Calculations on Mg₄Au₂Ga₅ [P2/m] with r²SCAN yield a D(E_F) of 0.30 per eV per atom.
Calculations on Zr₆BBi₂ [P-62m] with r²SCAN yield a 4d-projected local density of states at the Fermi level per eV per zirconium atom of 0.42, a 2p-projected local density of states at the Fermi level per eV per boron atom of 0.057, a 6s-projected local density of states at the Fermi level per eV per bismuth atom of 0.003 and a 6p-projected local density of states at the Fermi level per eV per bismuth atom of 0.12.
With r²SCAN, we obtain for SrFeIrAs2 [I-4m2] an atomic volume of 19.9 Å³/atom.
With r2SCAN+rVV10, we obtain for FrLaHgS₃ [Cmcm] a S 3p-band center vs. VBM (occupied states) of -1.28 eV.
With r²SCAN, we obtain for YAg₂CuF₈ [P-1] (remark: metallic, and in good metals electrons carry most of the heat) a Pugh's ductility index (B/G) of 3.25, a longitudinal speed of sound of 4.48 km s⁻¹, a transverse sound velocity of 2.09 km s⁻¹, an average acoustic velocity of 2.36 km s⁻¹, a Debye temperature (Θ_D) of 295 K and a κ_L,min of 0.85 W/(m·K).
With r²SCAN, we obtain for kappa-Hf₉Mo₄Fe an E_form of -0.09 eV per atom.
With r²SCAN, we obtain for ScHf₅Ir₆ [Immm] a 3d-projected local density of states at the Fermi level per eV per scandium atom of 1.01, a 5d-projected local density of states at the Fermi level per eV per hafnium atom of 0.70 and a 5d-projected local density of states at the Fermi level per eV per iridium atom of 0.35.
With r²SCAN, we obtain for LaMg₈Ir₄ [I4/mmm] a worst-axis resistivity scaling figure of merit ρ_0 × λ of 24.2 ×10⁻¹⁶ Ω m².
Calculations on YAsO₃ [P2₁/m] with r²SCAN yield a principal component of the electric field gradient at the yttrium site of 5.15 ×10²¹ V/m², an electric field gradient asymmetry η at the yttrium nucleus of 0.83, a principal component of the electric field gradient at the arsenic site of -27.2 ×10²¹ V/m², an electric field gradient asymmetry η at the arsenic nucleus of 0.13, an As quadrupolar coupling magnitude of 204 MHz and a max. NQR freq. (As) of 102 MHz.
With r²SCAN, we obtain for Sr₂PtAu [P2₁/m] an atomic volume of 27.8 Å³/atom.
With r2SCAN+rVV10, we obtain for Hg₃CdH₄ [Immm] an average interband ε₂ between 800 and 2500 nm of 13.
With r²SCAN, we obtain for Rb3KRu2O8 [P-3m1] an electron effective mass m* of 11.00 m0.
With r²SCAN, we obtain for La2Ni9Sb [Cmmm] a Ni–Ni nearest-neighbor distance of 2.42 Å, a first-neighbor distance r(Ni–Sb) of 2.52 Å and a first-neighbor distance r(La–Ni) of 2.83 Å.
Calculations on Zr2Cr3Ir [Cmcm] with r²SCAN yield an absolute value of the spin moment μ_S at the Zr site (SOC included) of 0.20 Bohr magnetons, an absolute value of the spin moment μ_S at the Cr site (SOC included) of 2.41 Bohr magnetons and a net spin magnetisation including spin-orbit coupling of 1.91 μB per formula unit.
Calculations on NaBrCl₃ [P1] with r2SCAN+rVV10 shifted to the HSE06 gap yield a principal refractive index at 589 nm (axis inclined 33° to c) of 1.61, a refractive index at 589 nm for light polarized at 41° to b of 2.11 and a refractive index at 589 nm for light polarized at 53° to b of 2.35.
With r²SCAN, we obtain for Zr₂Pd₃Pt₄ [C2/m] a Pt–Pt nearest-neighbor distance of 2.78 Å, a first-neighbor distance r(Zr–Pd) of 2.78 Å, a first-neighbor distance r(Pd–Pt) of 2.80 Å and a first-neighbor distance r(Zr–Pt) of 2.80 Å.